Computed values

1. LaNi$_4$Zn$_2$ [I4/mmm]: DFT (r2SCAN) Zn 3d electron count per atom (filled states) 9.9, Zn 3d-band center vs. E$_F$ (occupied states) -7.19 eV
2. Ni$_7$Rh$_2$Cu [P$\bar{1}$]: DFT (r2SCAN) Ni 3d electron count per atom (filled states) 8.8, Ni 3d-band center vs. E$_F$ (occupied states) -2.25 eV, Rh 4d electron count per atom (filled states) 8.4, Rh 4d-band center vs. E$_F$ (occupied states) -3.19 eV, Cu 3d electron count per atom (filled states) 9.7, Cu 3d-band center vs. E$_F$ (occupied states) -3.08 eV
3. Sc3Ir4Ga [Pmmm]: DFT (r2SCAN) Sc 3d electron count per atom (filled states) 1.9, Sc 3d-band center vs. E$_F$ (occupied states) -3.22 eV, Ir 5d electron count per atom (filled states) 8.1, Ir 5d-band center vs. E$_F$ (occupied states) -3.23 eV, Ga 4s electron count per atom (filled states) 1.1, Ga 4s-band center vs. E$_F$ (occupied states) -8.02 eV
4. D022 VPd$_3$: DFT (r2SCAN) V 3d electron count per atom (filled states) 3.7, V 3d-band center vs. E$_F$ (occupied states) -1.82 eV, Pd 4d electron count per atom (filled states) 9.3, Pd 4d-band center vs. E$_F$ (occupied states) -3.08 eV
5. zinc hexafluorogermanate [Fm$\bar{3}$m]: DFT (r2SCAN) Zn 3d electron count per atom (filled states) 9.9, Zn 3d-band center vs. VBM (occupied states) -2.12 eV, Ge 4s electron count per atom (filled states) 0.5, Ge 4s-band center vs. VBM (occupied states) -7.40 eV, Ge 4p electron count per atom (filled states) 0.7, Ge 4p-band center vs. VBM (occupied states) -4.15 eV
6. PdAu3Al2 [C2/m]: DFT (r2SCAN) Pd 4d electron count per atom (filled states) 9.4, Pd 4d-band center vs. E$_F$ (occupied states) -3.81 eV, Au 5d electron count per atom (filled states) 9.7, Au 5d-band center vs. E$_F$ (occupied states) -5.02 eV, Al 3p electron count per atom (filled states) 2.3, Al 3p-band center vs. E$_F$ (occupied states) -4.52 eV
7. CuAuO2 [I4122]: DFT (r2SCAN) Cu 3d electron count per atom (filled states) 9.4, Cu 3d-band center vs. E$_F$ (occupied states) -2.72 eV, Au 5d electron count per atom (filled states) 9.1, Au 5d-band center vs. E$_F$ (occupied states) -4.88 eV, O 2p electron count per atom (filled states) 5.0, O 2p-band center vs. E$_F$ (occupied states) -5.55 eV
8. Cs$_2$Ag$_3$Br$_5$ [C2/m]: r2SCAN+rVV10 Cs 5p electron count per atom (filled states) 6.0, Cs 5p-band center vs. VBM (occupied states) -7.33 eV, Ag 4d electron count per atom (filled states) 9.9, Ag 4d-band center vs. VBM (occupied states) -2.39 eV, Br 4p electron count per atom (filled states) 5.6, Br 4p-band center vs. VBM (occupied states) -2.10 eV